DFT results

crystal; space group; functional; result
Fe2(C2O4)(HPO4)2·4H2O; P2_1/c, #14; r²SCAN+U+rVV10; E_f -1.53 eV atom⁻¹
NaBaMoN3; C2/c; r2SCAN; atomic volume 15.3 A^3/atom
Nb4CoSi; P4/mcc, #124; r2SCAN; "intraband plasma frequency 2.60 eV; rms band velocity at the Fermi level 2.15 ×10⁵ m/s; ρ0 × λ 17.2 ×10⁻¹⁶ Ω m²; minimum plasma energy ħω_p 2.37 eV; maximum plasma energy ħω_p 3.01 eV; best-axis ρλ 13.4 ×10⁻¹⁶ Ω m²"
K3SnSe3; P2_1/c, #14; r²SCAN+rVV10; "rate of change of the band gap with pressure 60.4 meV/GPa; calculated V(dE_g/dV) -1.22 eV; calculated V(∂Eg^dir/∂V) -1.30 eV; bulk modulus (K) 20.3 GPa"
Co2GaAl; P4/mmm; r2SCAN; "intraband plasma frequency 4.37 eV; rms band velocity at the Fermi level 5.44 ×10⁵ m/s; ρ0 × λ 14.7 ×10⁻¹⁶ Ω m²; minimum plasma energy ħω_p 3.21 eV; maximum plasma energy ħω_p 4.85 eV; best-axis ρλ 11.7 ×10⁻¹⁶ Ω m²"
Y2PtSi3; P6/mmm, #191; r2SCAN; "R(450 nm) 46 %; R(550 nm) 50 %; R(633 nm) 52 %; R(650 nm) 52 %"
Sr2CaZn2; P4/mbm, #127; r2SCAN; "electric field gradient Vzz at Sr 3.00 ×10²¹ V/m²; strontium electric field gradient (EFG) asymmetry parameter 0.06; Sr quadrupolar coupling constant CQ (absolute value) 22.1 MHz; Sr NQR frequency ν_NQR (highest line) 3.68 MHz; electric field gradient Vzz at Ca 0.92 ×10²¹ V/m²; calcium electric field gradient (EFG) asymmetry parameter 0.00"
ZnGa4Bi; C2/m; r2SCAN; E_f 0.11 eV atom⁻¹
MgPd5Ga2; I4/mmm, #139; r2SCAN; "R(450 nm) 59 %; R(550 nm) 67 %; R(633 nm) 67 %; R(650 nm) 67 %"
ScMnAu4; P4/mmm; r2SCAN; "Sc 3d contribution to N(EF) in states per eV per Sc atom 0.62; Mn 3d contribution to N(EF) in states per eV per Mn atom 0.23; Au 5d contribution to N(EF) in states per eV per Au atom 0.047"
TiPd2Cu; P4/mmm, #123; r2SCAN; "lightness in the CIE L*a*b* color space 77; redness (a*) 5; CIELAB b* (+ yellow, − blue) -2; C* (CIELAB color) 5"
Pd6Cu5Al; Cmmm, #65; r2SCAN; "ε2^inter(0.5 eV) 25; ε2^inter(0.75 eV) 22; ε2^inter(1 eV) 33; ε2^inter(1.25 eV) 33; ε2^inter(1.5 eV) 30; ε2^inter(2 eV) 18"
Cr2ZrO8; Pmn2_1, #31; r2SCAN; effective mass of electrons 2.60 m₀
HfVAl2; P4/mmm, #123; r2SCAN; "modulus of the Hf atomic spin moment with SO coupling 0.24 μB; modulus of the V atomic spin moment with SO coupling 1.42 μB"
Sr6PtAg2; P2_1/c, #14; r2SCAN; "Sr 4d contribution to N(EF) in states per eV per Sr atom 0.59; Pt 5d contribution to N(EF) in states per eV per Pt atom 0.053; Ag 4d contribution to N(EF) in states per eV per Ag atom 0.019"
Ag5RhBr12; C2/m, #12; r²SCAN+rVV10; "⟨q_Bader⟩(Ag) 0.63 e; ⟨q_Bader⟩(Rh) 0.74 e; ⟨q_Bader⟩(Br) -0.32 e"